Simulation summary

crystal & space group & functional & hole mass (harmonic mean over directions) [m_e] & measured \\
\hline
3C-SiC & F-43m & DFT-PBE & 0.495 & hole mass 0.45 m_e (3C) \\